First-principles data

According to r2SCAN+rVV10, the reaction Al-N + HCl → Al-Cl + H-N of one molecule with one Al-N bond in amorphous-phase Al₃O₃N (FS, typical bond of 1.97 Å, Al bonded to 3 O and 2 N, leaving N to 4 Al at 88°, 98° and 124° to it) (remark: a learned potential made the glass; other bonds change too; the molecule falls apart with no barrier) has a net charge on the attacked Al by Bader partitioning of 2.44 e, a partial charge (Bader) on the leaving N of -1.99 e, a partial charge (Bader) on the molecule's Cl of -0.89 e and a Bader effective charge of the H atom that undergoes transfer of 0.37 e.